Computed values

HfO2/GaAs(110) with Ga_As near the interface, 5.2 Å into the GaAs from interface 1, the upper (110) face of GaAs against HfO2, site bonded to 4 Ga by HISS (remark: one site in one model; the same calculation in HSE06 missed its lab check) → ε(+1/0) − E_VBM, GaAs 0.15 eV, ε(0/-1) − E_VBM, GaAs 0.70 eV, ε(-1/-2) − E_VBM, GaAs 0.80 eV